Calculated properties

## cubic NbRh3 in Pm-3m
RPBE results
remark: not checked against measurements
electron-phonon coupling constant λ: 0.261
transport electron-phonon coupling constant λ_tr: 0.262
logarithmic average phonon energy ω_log: 19.8 meV

## vapor-phase conversion of MoCl4 and SiH2I2 into MoCl3I and SiH2ClI by exchange of ligands
PW6B95-D3(BJ)//ωB97X-D3(BJ) results
remark: not checked against measurements
activation enthalpy at 298 K (from separated reactants, triplet path): 49.8 kJ/mol

## aqueous cleavage of the Si-O bond of Si(OH)3-OB(OH)3⁻ (a cluster model of borosilicate glass) by acid hydrolysis with H3O⁺, 3 further explicit waters, etchant at 1 mol/L, associative path
ωB97M-V/SMD//B3LYP-D4 results
remark: this method missed its lab check
gas-phase electronic part of the Gibbs energy barrier at 25 °C: 56.3 kJ/mol
continuum solvation part of the Gibbs energy barrier at 25 °C: 5.4 kJ/mol
zero-point part of the Gibbs energy barrier at 25 °C: -2.1 kJ/mol
thermal enthalpy part of the Gibbs energy barrier at 25 °C: -5.1 kJ/mol
entropic (-TΔS) part of the Gibbs energy barrier at 25 °C: 10.0 kJ/mol

## isolated system of one neutral sulfur atom and one neutral gallium atom, lowest electronic state found, relative to the separate atoms
scalar-relativistic PBE0 results
remark: not checked against measurements
interaction energy (1.1 Å apart): 45.65 eV
interaction energy (1.2 Å apart): 28.75 eV
interaction energy (1.3 Å apart): 17.18 eV
interaction energy (1.4 Å apart): 9.313 eV
interaction energy (1.5 Å apart): 4.067 eV
interaction energy (1.6 Å apart): 0.667 eV

## zinc-blende indium monoarsenide, Zn-on-In substitution, charge -1, no free-carrier scattering
HSE06 (partly with r2SCAN force constants) + T-matrix and Boltzmann transport results
remark: the same calculation in r2SCAN missed its lab check on dopants that give free carriers; the defect's scattering is probably a little low; the change in the bonds probably reaches beyond the atoms calculated
threshold defect concentration (lowering the lattice thermal conductivity at 300 K by 10%): 6.4e+19 cm⁻³

## α-cristobalite SiO2(101) surface with 4.9 Si-CH3 groups per nm², C atom (in C4H12N2Sn, which has no bond to the surface; bonded to 3 H and N; one of 4 alike) of reacted Sn(NMe2)4 (split into C7H21N3Sn (with CH3 from the slab, with no bond to the surface) and C2H6N (on Si)), coverage 0.61 per nm²
r2SCAN+rVV10 results
remark: other products may be lower
shortest bond length C-H: 1.09 Å
longest bond length C-H: 1.11 Å
bond length C-N: 1.44 Å
height above the adsorbate-free surface's top heavy atom: 5.3 Å

## gaseous Si(CF3)⁺, singlet, rearranged, cation of: (trifluoromethyl)silicon
ωB97X-D3(BJ) results
Hirshfeld charge on the Si atom: 0.70 e

## polar orthorhombic (Pca21) ZrO2 with Ba on 3.12% of the cation sites and compensating vacancies on 1.56% of the O sites, clamped to the polar phase's (111) plane at -1% biaxial strain, in its own lowest orientation, one quasi-random Zr31BaO63 cell
DFT (LDA) results
remark: not checked against measurements
energy relative to the polar Pca21 film: 0.0 meV per formula unit

## the aqueous cleavage of the Si-O bond of Si(OH)2F-OSi(OH)3 (a cluster model of SiO2) by water (helped by ethylenediamine), 3 further explicit waters, etchant at 1 mol/L, an alternative to the lowest path found, associative path
PBE0-D3(BJ)/SMD//B3LYP-D4 results
remark: this method missed its lab check
Gibbs energy barrier at 25 °C (largest rise from the reactants or any minimum reached first): 53.5 kJ/mol

## 3C-metallic silver, interstitial F, in the lowest form on its migration path
RPBE results
remark: a doubtful electronic state; the same calculation in PBEsol missed its lab check
relaxation volume: 21.6 Å³

## a-In–Ga–Zn–O with cation ratio In:Ga:Zn = 4:2:3, O atom (bonded to 2 In and 2 Zn; 2.87 Å from the defect) at an O vacancy holding one H (charge -1; as H on metal; the missing O was bonded to 3 In and 1 Zn; nearest metals In at 1.9 Å, In at 2.2 Å, In at 2.2 Å, In at 2.4 Å and Zn at 2.9 Å)
DFT (r2SCAN) results
remark: such values missed their lab check; a learned potential made the glass; it may ionize in a larger cell; metals trap two of the electrons, and in HSE06 such forms are almost never as stable as charge +1; the sign means little, as η is near 1
quadrupole coupling C_Q of ¹⁷O: -2.42 MHz
field-gradient asymmetry η: 0.91

## amorphous In-Ga-Zn oxide (In:Ga:Zn = 2:2:1), Ga atom (bonded to 5 O at 1.88 to 2.22 Å), defect-free, quenched sample 3
LAK on r2SCAN geometries results
remark: such values missed their lab check; a learned potential made the glass
quadrupole coupling C_Q of ⁷¹Ga: -27.6 MHz

## protolytic elimination of HCl from InCl3 + CH3OH to form In(CH3O)Cl2 in the gas phase
PW6B95-D3(BJ)//ωB97X-D3(BJ) results
reaction enthalpy at 298 K: 83.1 kJ/mol

## aqueous Ge-H bond hydrolysis in GeH(GeH3)2-H (a Ge model cluster), 1 further explicit water, in pure water, direct path with no adduct
LC-ωPBE-D3(BJ)/SMD//B3LYP-D4 results
remark: this method missed its lab check
Gibbs energy of the reactant complex relative to the separated reactants (25 °C): 17.3 kJ/mol
Gibbs energy of the transition state relative to the separated reactants (Ge-O forms, Ge-H breaks and H transfer, 25 °C): 220.4 kJ/mol
Gibbs energy of the product complex relative to the separated reactants (25 °C): 27.1 kJ/mol

## outward hopping of atomic B at the Ru(0001) facet, 1.7 B atoms/nm², from its most stable site up to 2.15 Å deep to that on the surface
BEEF-vdW + harmonic transition-state theory on rescaled rev-vdW-DF2 geometries and vibrations results
remark: not checked against measurements
log10 of the rate constant in s⁻¹ (200 °C): 0.9
log10 of the rate constant in s⁻¹ (300 °C): 3.0
log10 of the rate constant in s⁻¹ (400 °C): 4.4

## a-In–Ga–Zn–O with cation ratio In:Ga:Zn = 2:1:1, In atom (bonded to 5 O; to 6 O without the defect; 3.84 Å from the defect) at an O vacancy holding one H (charge -1; as H on metal; the missing O was bonded to 2 In and 1 Ga; nearest metals Ga at 1.5 Å, In at 1.7 Å, In at 2.3 Å, Ga at 3.8 Å and In at 3.9 Å)
LAK on r2SCAN geometries results
remark: such values missed their lab check, which had only other elements; a learned potential made the glass; metals trap two of the electrons, and in HSE06 such forms are almost never as stable as charge +1
quadrupole coupling C_Q of ¹¹⁵In: 268 MHz